Computed values

Ca₂MgCu₃As₄ (space group P4̄m2, tetragonal), Zn_{Cu} (4-fold site), 1 in 12; HSE06 (remark: doubtful); energy of substitution: 0.29 eV
YInI₆, V_{I}⁰ in a sheet, 32-atom cell, from the pure elements; WC (remark: doubtful: it includes the strain energy of another functional's geometry); ΔEf: 2.05 eV
ordered LaP₀.₈Sb₀.₂ (space group C2/m, monoclinic); r²SCAN; near-Fermi-level density of states (DOS, window half-width ≈ 0.2 eV): 0.066 states/eV per atom
Ta₆WC₇ (space group C2/m, monoclinic); r2SCAN+SOC; near-Fermi-level density of states (DOS, window half-width ≈ 0.4 eV): 0.335 states/eV per atom